{"compound": "P-4m2 phase of InAlP₂ with beryllium substituted for 6.25% of its indium atoms (6.8×10²⁰ dopants per cm³)", "system": "ordered alloy, periodic array of neutral dopants, at the undoped r2SCAN lattice, no spin-orbit coupling", "method": "LAK on r2SCAN geometries", "remark": "not checked against measurements", "separation above the conduction band edge of the valley at 0.21 of the way from Γ to Z, undoped host [eV]": 0.137, "Δ(E_valley − E_CBM) on doping for the conduction valley at fraction 0.21 from Γ toward Z [eV]": -0.019, "height of the R conduction valley above the conduction band minimum, undoped host [eV]": 0.323, "doping-induced change in the R conduction-valley energy relative to the CBM [eV]": -0.032}